Computed values

compound & space group & case & method & remark & result \\
\hline
adsorbed SiIOH on the Mo–Si-terminated t-MoSi2(110) surface (t = tetragonal) & - & - & rev-vdW-DF2 & some starts fell apart, so it may be short-lived & shortest bond between an Si atom of the adsorbate and an Si atom of the surface 2.40 Å; smallest bond length between Si of the adsorbate and Mo of the surface 2.46 Å; smallest bond length between I of the adsorbate and Mo of the surface 2.88 Å; d_O–H of the adsorbed species 0.97 Å; d_O–Si of the adsorbed species 1.66 Å; d_Si–I of the adsorbed species 2.82 Å \\
bare monoclinic HfO2(-111) & - & surface Hf atom (bonded to 6 O, and to F of the adsorbate; 1.4 Å below the adsorbate-free surface's top heavy atom; one of 2 alike) beside intact adsorbed SiF4, coverage 0.76 per nm² & r²SCAN ΔSCF on r²SCAN+rVV10 geometries & its lab check passed, but had no case like this; its calibration, in a metal, may not carry over; at best metastable, as a reacted form is lower; less sure for a transition metal in a compound & Hf 4f7/2 core ionization energy (relative to the vacuum level of the surface with no adsorbate, calibrated using one experimental peak) 21.80 eV \\
wurtzite Al0.67Sc0.33N(0001) film sandwiched between two Mo(110) electrodes under short-circuit boundary conditions & - & 8 cation planes thick, ordered alloy with zigzag chains of the rarer cation, bcc Mo strained to fit the film, single domain, with 1/3 O added for each outermost cation at its top interface, at the top electrode & LDA on r²SCAN+rVV10 geometries & the same calculation in r2SCAN+rVV10 missed its lab check; an interface reacted; includes any change in the interface's bonding & change in electron Schottky barrier height on polarization reversal (P away from minus toward the electrode) 0.16 eV \\
4H-CSi & - & F–Al defect pair (F_i–Al_Si), lowest-energy configuration for each charge state & DD-r²SCAN & the pair may not be bound; not checked against measurements & relaxation volume ΔV_rel of the -2 charge state, Fermi energy at the valence band edge 12.6 Å^3; relaxation volume ΔV_rel of the -2 charge state, Fermi energy at the conduction band edge 11.7 Å^3; dΔE_f/dε for (001) in-plane biaxial strain (positive in tension), q = -2, ε_F = 0 at the VBM -258 meV/%; lowest slope of formation energy vs. tensile strain among defect orientations, uniaxial stress along [100], charge -2, Fermi level at the valence band maximum -108 meV/%; max. dE_f/dε over orientations (uniaxial stress ∥ [100], tensile ε > 0, q = -2, E_F = E_VBM) -100 meV/% \\
slab model of the tetragonal Hf0.5Zr0.5O2 (001) surface (P42/nmc, free-standing, 6 cation layers) & - & layered order with alternate Hf and Zr planes, 3.6 × 3.6 × 5.2 Å reference cell for indices, +1.5% biaxial lattice strain, no surface passivation & r²SCAN+rVV10 & not checked against measurements; it may have no barrier to the lower form; only metastable & mean nearest-neighbor cation–anion distance in cation layer 1 from the surface (two-face average) 2.043 Å; mean nearest-neighbor cation–anion distance in cation layer 2 from the surface (two-face average) 2.106 Å; mean nearest-neighbor cation–anion distance in cation layer 3 from the surface (two-face average) 2.132 Å \\
amorphous In-Ga-Zn oxide (In:Ga:Zn = 1:1:4) & - & O atom (neighbours Zn at 1.90 Å (which has 4 O), Zn at 1.92 Å (4 O), Zn at 1.93 Å (4 O), In at 2.58 Å (6 O); 2.68 Å from the defect) at interstitial H (charge -1; as H on metal; nearest metals Zn at 1.7 Å, In at 2.0 Å, Zn at 2.8 Å, In at 3.3 Å and Zn at 3.4 Å) & r²SCAN ΔSCF & not checked against measurements; a learned potential made the glass; usually not the lowest form at this charge; without the cell's charged background, about 0.2 eV higher per unit of positive charge & O 1s core-level shift (CLS) from the mean O binding energy in the pristine film -0.36 eV \\
α-Al2O3 & R-3c & Y on Al's site next to interstitial O, in its lowest form at each charge & DD-r²SCAN & not checked against measurements & (+2/+1) level relative to the valence band maximum 1.25 eV; pressure coefficient of the (+2/+1) charge transition level with respect to the valence band edge -17 meV/GPa; pressure coefficient of E_C − ε(+2/+1) 68 meV/GPa \\
reaction Ir(EtCp)(chd)* → Ir(chd)* + (EtCp)* on Ir(111) precovered with 3.7 NH per nm² & - & 1.61 nm² cell, chd: 1,3-cyclohexadiene & RPBE//rev-vdW-DF2 & the layer has a lower arrangement that the search missed; the search may have missed a lower arrangement of the layer; DFT didn't follow the whole path; the saddle is mainly another motion than the bond's breaking; it binds differently on the clean surface; the clean surface's value is doubtful & difference in gas-referenced transition-state energy between the covered and clean surfaces (covered − clean) 1.21 eV \\